When Ba2LaTaO6 (barium lanthanum tantalum oxide) [C2/m, no. 12] (ε_[100] = +1%, uniaxial) is calculated with PBEsol, the E(ε) − E(0) is 0.682 meV per atom and the σ_uniaxial (tensile > 0) is 1.522 GPa.
When Al2Ga5P3Sb4 [R3m, no. 160] ((0001) in-plane biaxial strain of +2%) is calculated with PBEsol, the E(ε) − E(0) is 7.830 meV per atom and the direction-averaged in-plane stress σ_ip (positive for tension) is 2.521 GPa.